crystal, symmetry, functional, calculated band gap [eV]
BiLi₅Te, "P6₃/mmc, hexagonal", r2SCAN+D4, 1.61
NaLiMg3Zn3Be4Sc2Se14, Pm, HSEsol, 2.12